Simulation summary

Formula; System; Method; Remark; IR intensity per cell with the field normal to the surface [km/mol]
α-cristobalite SiO2(101) with 4.9 single silanols per nm²; "band of the bend of OH bonded to Si (the highest in wavenumber of 3 such; one mode per cell) at the reacting site after the step O-H* + Si(nPr)(OMe)3 → O-Si(OMe)3* + C3H8, 1.6 nm² cell"; DFT (PBEsol); "not checked against measurements; the product may have lower forms"; 12